Within r²SCAN + transition-state theory with r²SCAN vibrations, Al(i) in monoclinic intermetallic CuAl [C2/m] (cell with β = 125°) (remark: this method missed its lab check on diffusion in compounds; its lowest form is Al on Cu's site plus Cu interstitial) is found to have a log10 of the defect's own diffusion coefficient in cm²/s at 300 °C (along b) of -10.3.
Al(i) in orthorhombic intermetallic ZrAl [Cmcm] was studied in PBEsol + transition-state theory with r²SCAN vibrations (remark: the same calculation in r2SCAN missed its lab check on diffusion in compounds), where its log10 of the defect's own diffusion coefficient in cm²/s at 300 °C (along a) equals -5.2.
V(Al) in hexagonal intermetallic Al3Ir [P63/mmc] was studied in r²SCAN + transition-state theory with r²SCAN vibrations (remark: this method missed its lab check on diffusion in compounds; the barrier is too low for transition-state theory; the crystal distorts easily, so it may depend on the cell), where its log10 of the defect's own diffusion coefficient in cm²/s at 300 °C (in the basal plane) equals -4.0.
Interstitial Si in RhSi [Pnma] was studied in RPBE + transition-state theory with r²SCAN vibrations (remark: the same calculation in r2SCAN missed its lab check on diffusion in compounds), where its log10 of the defect's own diffusion coefficient in cm²/s at 300 °C (along c) equals -5.5.
Within RPBE + transition-state theory with r²SCAN vibrations, an adsorbed Sc atom on Sc/Si-terminated ScSi(001) (CrB structure) (ideal cut) (remark: the same calculation in r2SCAN missed its lab check on pure metals' adatoms; uses lower magnetic states in which it wasn't relaxed) is found to have a log10 of the defect's own diffusion coefficient in cm²/s at 300 °C (across [100]) of -16.0, a log10 of the surface mass-transport diffusivity δD in cm³/s at 100 °C (across [100], stoichiometric crystal) of -50.8, a log10 of the surface mass-transport diffusivity δD in cm³/s at 300 °C (across [100], stoichiometric crystal) of -36.2 and a log10 of the surface mass-transport diffusivity δD in cm³/s at 400 °C (across [100], stoichiometric crystal) of -32.2.
the Cu vacancy on Al/Cu-terminated D513 Cu2Al3(11-20) (ideal cut) was studied in RPBE + transition-state theory with r²SCAN vibrations (remark: the same calculation in r2SCAN missed its lab check on pure metals' adatoms; this ideal face wouldn't be stable in equilibrium), where its log10 of the defect's own diffusion coefficient in cm²/s at 300 °C (along [001]) equals -10.1, its log10 of the surface mass-transport diffusivity δD in cm³/s at 100 °C (along [001], stoichiometric crystal) equals -27.5, its log10 of the surface mass-transport diffusivity δD in cm³/s at 300 °C (along [001], stoichiometric crystal) equals -21.1 and its log10 of the surface mass-transport diffusivity δD in cm³/s at 400 °C (along [001], stoichiometric crystal) equals -19.4.
the Zr vacancy defect on the CrB-type ZrSi(111) surface terminated by both Si and Zr atoms (ideal cut, lowest-energy termination) was studied in RPBE + transition-state theory with r²SCAN vibrations (remark: the same calculation in r2SCAN missed its lab check on pure metals' adatoms; the path runs obliquely to this direction), where its log10 of the defect's own diffusion coefficient in cm²/s at 300 °C (along [1-10]) equals -24.9, its log10 of the surface mass-transport diffusivity δD in cm³/s at 100 °C (along [1-10], stoichiometric crystal) equals -59.7, its log10 of the surface mass-transport diffusivity δD in cm³/s at 300 °C (along [1-10], stoichiometric crystal) equals -42.6 and its log10 of the surface mass-transport diffusivity δD in cm³/s at 400 °C (along [1-10], stoichiometric crystal) equals -37.9.